Computed values

Crystal  Space group  Method  Energy to give off solid Sb by the RPA [eV per Sb atom]
half-Heusler ZrRhSb  -  the RPA on a reaction (on r²SCAN's orbitals)  1.64
GaGe2Sb  I-42d  the RPA on a reaction (on r²SCAN's orbitals)  -0.05
arsenopyrite-type RuSbTe  P21/c  the RPA on a reaction (on r²SCAN's orbitals)  0.52